Ge5Si11 [Cm], neutral silicon vacancy (site 8 of 11), 32-atom supercell / r²SCAN / calculated gap between filled and empty levels 0.000 eV
In2NAs [P1] / PBEsol+D3 / calculated gap between filled and empty levels 0.000 eV
Cd3STe2 [P3m1], silver dopant on a cadmium site (next to 1 S and 3 Te), 3.7% Ag doping / PBEsol / calculated gap between filled and empty levels 0.000 eV
stannite Cu2CdSnS4 [I-42m], V substituting for Cd, 1 in 4 / HSE06 / calculated gap between filled and empty levels 0.000 eV
In3Ga2P2Sb3 [C2], Si substituting for Ga, 1 in 6 / optPBE-vdW / calculated gap between filled and empty levels 0.000 eV
Ga4B3As7 [Cm], neutral gallium vacancy (site 3 of 4), 42-atom supercell / HSE06 / calculated gap between filled and empty levels 0.000 eV
Sn3As2Se6 [P-3], neutral As-on-Sn antisite (8-fold site), 33-atom cell / r²SCAN / calculated gap between filled and empty levels 0.000 eV
Ge2As2Te5 [P-3m1], zirconium dopant on a tellurium site (next to 3 As), substitution level 1/20 / HSE06 / calculated gap between filled and empty levels 0.000 eV
Pb2SnS2Se [Pm], phosphorus dopant on a sulfur site (site 4 of 4), substitution level 1/8 / vdW-DF3-opt2 / calculated gap between filled and empty levels 0.000 eV
Cd4Zn2S3Te3 [P3m1], Ga substituting for Cd (site 2 of 4), 1 in 12 / PBEsol (remark: doubtful: the moment doesn't fit the electron count, so bands are partly filled on this k-mesh) / calculated gap between filled and empty levels 0.000 eV
Pb3Sn2S2Se3 [R3m] / vdW-DF-C09 / calculated gap between filled and empty levels 0.054 eV
dicalcium plumbide (Ca2Pb) [Pnma], neutral calcium vacancy (4-fold site), 24-atom supercell / HSE06 / calculated gap between filled and empty levels 0.000 eV
Cd3Hg3S5Se [P1] / PBEsol / calculated gap between filled and empty levels 0.062 eV
PbSnS2 [R-3m] / r2SCAN-L / calculated gap between filled and empty levels 0.083 eV
In2ZrSe3 [P21/m], antimony dopant on a selenium site (3-fold site), substitution level 1/12 / rVV10 / calculated gap between filled and empty levels 0.000 eV
In6PAs3Sb2 [P-4m2], neutral arsenic-on-antimony antisite defect, 24-atom supercell / HSE06 / calculated gap between filled and empty levels 0.179 eV
KN2O2SF5 [P21/m], chlorine dopant on an oxygen site (2-fold site), substitution level 1/8 / HSE06+D3(BJ) / calculated gap between filled and empty levels 2.360 eV / net spin moment of the cell 1 μB / largest spin moment on one atom 0.281 μB
lanthanum stannate pyrochlore, rhodium dopant on a tin site, substitution level 1/8 / MS1 / calculated gap between filled and empty levels 0.604 eV
chalcostibite copper antimony disulfide [Pnma], titanium dopant on a copper site, substitution level 1/8 / PBEsol / calculated gap between filled and empty levels 0.000 eV
rock-salt tin telluride [Fm-3m], manganese dopant on a tin site, substitution level 1/16 / r²SCAN / calculated gap between filled and empty levels 0.059 eV
CdGaSbTe [R3m] / SCAN / calculated gap between filled and empty levels 0.000 eV
SnSi5 [P1], neutral silicon vacancy (site 1 of 10), 36-atom supercell / HSE06 / calculated gap between filled and empty levels 0.000 eV
HfZrS2Te2, antimony dopant on a tellurium site in a sheet, 25% Sb doping / PBEsol / calculated gap between filled and empty levels 0.000 eV
strontium aluminate (SrAl2O4) [Ama2], nitrogen dopant on an oxygen site (site 1 of 3), 12.5% N doping / PBEsol / calculated gap between filled and empty levels 0.378 eV